DFT results

Within transition-state theory on optB88-vdW//r²SCAN+rVV10 (no better than guessing on published processes), the initial uptake of (1,3-cyclohexadiene)(p-cymene)ruthenium with no inhibitor on TiN(111) bearing a full monolayer of O on the next N sites, one third of them capped with H, vs. amorphous SiO2 at 4.1 OH/nm² (p_precursor = 10 Pa) (remark: r2SCAN+rVV10 missed its lab check on sticking probabilities; first steps on ideal surfaces, not a film's selectivity; one patch of a glass that a learned potential made; the limits are for a further step that takes 1 s or no time; the slab has a lower form; this approach missed its lab check on selectivity; uptake on SiO2 may be too low) is found to have a lower bound on log10 of the oxidized TiN:SiO2 uptake-rate ratio at 150 °C of -7.3, a lower bound on log10 of the oxidized TiN:SiO2 uptake-rate ratio at 250 °C of -8.2, a lower bound on log10 of the oxidized TiN:SiO2 uptake-rate ratio at 350 °C of -7.2, an upper bound of the log10 uptake-rate ratio of oxidised TiN to SiO2 at 150 °C of 4.1, an upper bound of the log10 uptake-rate ratio of oxidised TiN to SiO2 at 250 °C of 5.5 and an upper bound of the log10 uptake-rate ratio of oxidised TiN to SiO2 at 350 °C of 6.4.